Simulation summary

crystal; system; theory; remark; result
bare monoclinic ZrO2(-111); reaction SiH2Cl2 → SiH2Cl* + Cl* (dissociative adsorption), lateral cell size 1.33 nm²; r2SCAN+rVV10; -; "zero-point energy correction to the adsorption energy before reaction 0.05 eV; ΔZPE_rxn (separated reactants → product) 0.06 eV"
(100) surface of LiF; ligand transfer F* + Ti(NMe2)4 → NMe2* + TiF(NMe2)3, which hands NMe2 to a top Li atom (originally bonded to 5 F), A = 1.18 nm² per surface cell; r2SCAN+rVV10; -; "zero-point correction to the adsorption energy before reaction -0.01 eV; ΔE_ZPE for the reaction, from isolated reactants to isolated products -0.03 eV"
SiO2(101) (α-cristobalite, 4.9 single silanols/nm²); "reaction O-ZrCl(OH)2* + H2O → O-Zr(OH)3* + HCl (co-reactant's ligand exchange; following O-H* + ZrCl4 → O-ZrCl3* + HCl and then O-ZrCl3* + H2O → O-ZrCl2(OH)* + HCl and then O-ZrCl2(OH)* + H2O → O-ZrCl(OH)2* + HCl; the grafted Zr is bonded to one O and one OH of the surface), lateral cell size 1.63 nm²"; r2SCAN+rVV10; -; "zero-point energy correction to the adsorption energy before reaction 0.09 eV; ZPE(separated products) − ZPE(separated reactants) -0.10 eV"
hydroxylated rutile SnO2(110), with 4.7 terminal OH and 4.7 bridging OH per nm²; "reaction O-H* + Sn(hmds)2 → O-Sn(hmds)* + SiMe3(NHSiMe3) (first ligand exchange; hmds = bis(trimethylsilyl)amido), 1.29 nm² cell"; r2SCAN+rVV10; sensitive to the slab's thickness; zero-point energy correction to the adsorption energy before reaction -0.01 eV
otherwise bare GaN(10-10); "reaction SiH4(g) + NH2* → NH(SiH3)* + H2(g) (exchange with a surface group; the molecule's Si atom gives one of its own H atoms to the leaving group, and takes the surface's) at a surface Ga atom, next to an H-covered N atom, in-plane cell area 1.32 nm²"; r2SCAN+rVV10; "the reference surface relaxed to a lower form; the surface rearranged as it relaxed"; zero-point energy correction to the adsorption energy before reaction 0.09 eV
clean anatase TiO2(001); "etch step *TiBr3 + HBr(g) → *TiBr3-Br + H (on 1 O), where Br is shared with Ti (HBr splitting its H-Br bond; once the site has reacted with 3 HBr), A = 1.28 nm² per surface cell"; r2SCAN+rVV10; the surface is metastable, as it has a lower form; zero-point correction to the adsorption energy before reaction 0.04 eV
monoclinic HfO2(-111) bearing 2.3 terminal OH and 2.3 bridging OH per nm² (hydroxylated); reaction O-H* + SiH2Me2 → O-SiHMe2* + H2 (first ligand exchange), lateral cell size 1.31 nm²; r2SCAN+rVV10; -; zero-point energy correction to the adsorption energy before reaction 0.05 eV